Calculated properties

CuPt-ordered Ga0.5Al0.5As in #160 | vdW-DF3-opt2 | volume per atom 23.2 Å³/atom